{"formula": "bare, unpassivated (110) RuAl", "case": "P atom (bonded to 2 Ru and 2 Al of the surface) of reacted PCl3 (split into P (on Al and Ru) and 3 × Cl (on Al and Ru)), surface coverage 1.00 nm⁻²", "xc": "PBEsol ΔSCF on r²SCAN+rVV10 geometries", "remark": "its lab check passed, but had no case like this; other products may be lower", "P 2p3/2 core-electron binding energy (CEBE) from EF on a scale anchored to one measured line [eV]": 128.72}
{"formula": "gaseous (tert-butyl)phosphine (PH2(tBu))", "case": "P atom (bonded to 2 H and C), molecule in isolation", "xc": "PBEsol ΔSCF on r²SCAN+rVV10 geometries", "phosphorus 2p3/2 ionisation energy referred to the vacuum level and calibrated against one measured line [eV]": 136.02, "P 2p3/2 core-level shift with respect to P bound to 3 H atoms in gaseous PH3 [eV]": -1.02}